DFT results

rVV10 run on (010)-oriented BiSn2SbSe5 surface (#8), 11.7 Å film (remark: doubtful: it includes the strain energy of another functional's geometry) finished: E_surf = 0.33 J/m^2